| crystal | symmetry | theory | density [g/cm³] | energy above competing phases [meV/atom] | cohesive energy [eV/atom] |
|---|---|---|---|---|---|
| As2O9Zr2 | Cmcm, #63 | r²SCAN | 4.27 | 136 | 5.57 |
| CsIn8As7Te2 | P-4m2 | r²SCAN | 5.44 | 14 | 2.96 |